DFT results

hexagonal Au3Cu3Ga(10-10) surface (space group P63/m), 12.5 Å slab by DFT-r2SCAN => work function 4.75 eV
Ba2IrO3 (space group Immm), (100) surface, 7.7 Å film by DFT-r2SCAN => work function 3.02 eV
tetragonal InSn3(100) surface (space group I4/mmm), 9.3 Å slab by DFT-PBEsol => work function 4.03 eV
Mg3Y3Rh2Zn (space group P-62m), (10-10) surface, 6.4 Å film by DFT-HSE06 => work function 3.16 eV
tetragonal MgY2Sc(110) surface (space group P4mm), 12.4 Å slab by r²SCAN+D3(BJ)-ATM => work function 3.20 eV
tetragonal TiNi2Ga(110) surface (space group P4/mmm), 8.5 Å slab by DFT (LDA) => work function 4.22 eV
tetragonal MnCo5Ga2(100) surface (space group I4/mmm), 6.0 Å slab by HISS (remark: doubtful) => work function 4.43 eV
rhombohedral In6Al7(10-11) surface (space group R-3m), 9.5 Å slab by HISS => work function 4.09 eV